Simulation summary

When Sr(BF4)(PF6) (P-62m) is calculated with r2SCAN, the max. electronic part of the linear EO coefficient r is 0.01 pm/V.
We ran r2SCAN on Sr3Lu4O9 (R32) and found that its max. electronic part of the linear EO coefficient r is 0.11 pm/V.
When Sr4Al6O12(SO4) (I-43m) is calculated with r2SCAN, the max. electronic part of the linear EO coefficient r is 0.33 pm/V and the refr. index is 1.589.
When Y3VO7 (C2221) is calculated with r2SCAN, the max. electronic part of the linear EO coefficient r is 0.16 pm/V.